DFT results

[a photodiode's simulation (drift-diffusion, with HSE06's gap and AMSET on r²SCAN's bands)] CdZn5Se3S3 [Pmc21]: saturation current density = 5551.8 A/cm², quantum efficiency at 405 nm = 94 %
[a photodiode's simulation (drift-diffusion, with HSE06's gap and AMSET on r²SCAN's bands)] ZnS [#186] (remark: for evenly absorbed light, since the calculation absorbs none): saturation current density = 4627.7 A/cm²
[a photodiode's simulation (drift-diffusion, with HSE06's gap and AMSET on r²SCAN's bands)] IrP2 [#14], wavelength: 630, thickness: 600, diameter: 10, bias: 0.5, gap: HSE06, bands: semilocal (remark: for evenly absorbed light, since the calculation absorbs none): saturation current density = 3593.3 A/cm²